Sn substituting for Ga in InGa2Al3P6 [Cm] (1 in 6) was studied in r²SCAN (remark: doubtful), where its energy of substitution equals 1.99 eV.
Within LDA, Zn2SnGeO6 [R3] is found to have a calculated maximum gap around the Fermi energy of 0.996 eV and a calculated ε(lowest unoccupied) − ε(highest occupied) of 0.996 eV.